1. Ir(c-CCHCHCHCH)(C2H4)2* → Ir(C2H4)2* + c-CCHCHCHCH* on Ir(100): optB88-vdW//rev-vdW-DF2 (remark: the same calculation in rev-vdW-DF2 missed its lab check; an adsorbate's ring lies on the surface, and has nearly left its metal) forward barrier Ea,fwd, referenced to the adsorbed reactant 0.48 eV